Task: estimate the LDA result for Ga3Al4P6As in R3m (remark: doubtful: it includes the strain energy of another functional's geometry).
Answer: enthalpy of formation -0.50 eV per atom

Task: estimate the LDA result for orthorhombic Pd5Al3 in Cmmm, No. 65.
Answer: enthalpy of formation -0.87 eV per atom

Task: estimate the GGA-PBEsol result for tetragonal CoPtNi2N in P4/mmm, No. 123 (remark: not the ground state).
Answer: enthalpy of formation -0.03 eV per atom

Task: estimate the LDA result for tetragonal Au2Cu2SnSb in I4mm, No. 107 (remark: doubtful: it includes the strain energy of another functional's geometry).
Answer: enthalpy of formation -0.06 eV per atom

Task: estimate the BEEF-vdW result for triclinic AlGaNP in P1, No. 1.
Answer: enthalpy of formation -0.44 eV per atom

Q: What does MS-B86bl give for trigonal SrGe2Se3 in P-3m1, No. 164?
A: The enthalpy of formation is -0.70 eV per atom.

Task: estimate the LAK result for orthorhombic Ti2Al5Ag in Amm2, No. 38 (remark: doubtful: it includes the strain energy of another functional's geometry).
Answer: enthalpy of formation -0.26 eV per atom

Q: What does SCAN+rVV10 give for In3P2As in P-4m2?
A: The enthalpy of formation is -0.30 eV per atom.

Q: What does HSE give for hexagonal ordered Ta0.8Nb0.2N in P-6m2, No. 187?
A: The enthalpy of formation is -1.29 eV per atom.

Task: estimate the HSE result for Zn6Te5O in Pm.
Answer: enthalpy of formation -0.61 eV per atom

Q: What does SevenNet-0 (machine-learned potential) give for tetragonal CuCd2InS4 in I-42m, No. 121?
A: The enthalpy of formation is -0.56 eV per atom.

Q: What does GGA-PBEsol give for tetragonal K2HgSnTe4 in I-42m, No. 121?
A: The enthalpy of formation is -0.55 eV per atom.